DFT results

According to RPBE on r2SCAN geometries, the S knock-on in molybdenum disulphide (MoS2) (2H stacking, CN = 3 (Mo), 150-atom cell, 0 K, cell parameters from r2SCAN+rVV10, launched in the [-0.18 -0.82 1 0.12] direction, 50° off the nearest bond, miss distance 0.8 Å from the Mo atom 3.9 Å in front, one MD trajectory, 24.8 eV PKA) (remark: not checked against measurements) has an excess potential energy ΔE_pot over the pristine lattice at the trajectory's highest-energy snapshot of 19.76 eV.
At the r2SCAN molecular dynamics level, the Se knock-on in tungsten diselenide (WSe2) (2H stacking, PKA with 3 bonded W, 150-atom cell, 0 K, lattice from r2SCAN+rVV10, launched along [0.7 0.3 -1 0.48] (31° from a bonded neighbour), path 0.9 Å from the Se atom 4.6 Å in front, one trajectory with 67.5 eV recoil energy) shows a potential energy relative to the perfect crystal at 61.02 fs of 24.64 eV, a potential energy relative to the perfect crystal at 93.95 fs of 40.06 eV, a potential energy relative to the perfect crystal at 140.2 fs of 49.95 eV, a potential energy relative to the perfect crystal at 206.88 fs of 43.86 eV, a potential energy relative to the perfect crystal at 308.22 fs of 40.93 eV and a potential energy relative to the perfect crystal at 463.01 fs of 33.71 eV.
At the r²SCAN level, the Sb knock-on in gallium antimonide (GaSb) [F-43m, no. 216] (E_PKA = 11.9 eV, one run, T = 0 K, 144 atoms, CN = 4 (Ga), initial velocity along [0.32 -0.48 1], 26° off the PKA→bonded neighbor vector, impact parameter b = 1.2 Å to Ga 2.4 Å ahead) (remark: not checked against measurements) shows an excess potential energy ΔE_pot over the pristine lattice at the trajectory's highest-energy snapshot of 9.50 eV.
At the r2SCAN molecular dynamics level, a recoiling In atom in InGaAs2 (CuAu-ordered zinc blende structure, bonded to 4 As, 144-atom cell at 0 K, kicked about 3° off [001], 50° from pointing at a bonded neighbour, on a line that passes 2.0 Å from the As atom 1.7 Å ahead, one trajectory after a recoil of 18.8 eV) shows a potential energy relative to the perfect crystal at 838.92 fs of 10.04 eV and a potential energy relative to the perfect crystal at 1251.42 fs of 7.32 eV.